Simulation summary

| Formula | Symmetry | System | Functional | Result |
|---|---|---|---|---|
| Na3Sn2ClF6 | R-3c, rhombohedral | Mg dopant on a Na site (MgNa), 6b (0, 0, 0) | r2SCAN with HSE06 band edges | number of unpaired electrons (q = +1) 0.00; number of unpaired electrons (q = 0) 1; number of unpaired electrons (q = -1) 0.00 |
| diamond cubic Si | Fd-3m | Al on Si's site next to As on Si's site | r2SCAN meta-GGA | pair binding energy for Al_Si[−] + As_Si[+] ⇌ (Al_Si-As_Si)[0] (positive if bound) 0.82 eV |